We ran DFT-PBEsol on N3 Ta2 V1 (space group Amm2, No. 38) and found that its elastic Debye temperature θD is 683.2 K. We ran DFT-PBEsol on Rb2K2CdP2 (space group R-3m) and found that its elastic Debye temperature θD is 170.0 K. We ran DFT-PBEsol on Bi1 K2 La1 S4 (space group P2/m, No. 10) and found that its elastic Debye temperature θD is 261.0 K. When Bi1 Hf2 Nb1 (space group P4/mmm, No. 123) is calculated with DFT-HSE06, the elastic Debye temperature θD is 272.9 K. When C3 Si6 Sn1 (space group Cm, No. 8) is calculated with PET-OMAD-S (machine-learned potential), the elastic Debye temperature θD is 605.3 K. When Ga4 Mg1 Pt2 Sr1 (space group Amm2, No. 38) is calculated with DFT-PBEsol, the elastic Debye temperature θD is 256.0 K. We ran DFT-HSE06 on Sr2MgCu (space group P4mm) and found that its elastic Debye temperature θD is 203.2 K. We ran DFT-PBEsol on Be1 Hg1 S4 Zn2 (space group R3m, No. 160) and found that its elastic Debye temperature θD is 304.4 K. When Al2 As7 Ga4 In1 (space group R3m, No. 160) is calculated with DFT-PBEsol, the elastic Debye temperature θD is 324.6 K. We ran DFT-PBEsol on B3 N2 P1 (space group I-4m2, No. 119) and found that its elastic Debye temperature θD is 1448 K. When ordered LiBa0.5Ca0.5Sb (space group P-3m1, No. 164) is calculated with optB88-vdW, the elastic Debye temperature θD is 281.7 K. We ran DFT-PBEsol on NiAuPb2 (space group P-3m1) and found that its elastic Debye temperature θD is 175.6 K. When Rb1 Te1 Tl1 (space group R3m, No. 160) is calculated with DFT-PBEsol, the elastic Debye temperature θD is 96.29 K. We ran DFT-r2SCAN on TaAl3 (space group P4/mmm) and found that its elastic Debye temperature θD is 358.1 K. When Au1 Cs1 Cu1 Te2 (space group Cmme, No. 67) is calculated with DFT-HSE06 (remark: doubtful: it relaxed to a cell whose proportions differ from the given one's by over 8%), the elastic Debye temperature θD is 106.8 K. We ran DFT-PBEsol on Ti3Rh3Ni2B (space group P-62m) and found that its elastic Debye temperature θD is 513.1 K. When B2NP (space group Pmn21) is calculated with PET-OMAD-S (machine-learned potential), the elastic Debye temperature θD is 1197 K. We ran BEEF-vdW on RbY2InS4 (space group P-6m2) and found that its elastic Debye temperature θD is 273.1 K. When Al1 Ni4 Y1 (space group Cmmm, No. 65) is calculated with DFT-HSE06, the elastic Debye temperature θD is 426.6 K. Measurements on Al1 Ni4 Y1 (Haucke compound, P6/mmm) find a Debye temperature of 449.4 K (polycrystal, calorimetric, low-temperature calorimetry). When Be1 S1 Te2 Zn2 (space group P6_3mc, No. 186) is calculated with DFT-PBEsol, the elastic Debye temperature θD is 281.0 K. We ran DFT (LDA) on Rb2KTlCl4 (space group P2/m) and found that its elastic Debye temperature θD is 172.9 K. When ordered In0.5Ga0.5PO4 (space group C2, No. 5) is calculated with PBE0, the elastic Debye temperature θD is 301.1 K. We ran DFT-r2SCAN on ordered In0.5Al0.5Se (space group P-1, No. 2) and found that its elastic Debye temperature θD is 163.2 K. We ran DFT-HSE06 on Ag1 Ti1 Zr2 (space group P4/mmm, No. 123) and found that its elastic Debye temperature θD is 343.9 K.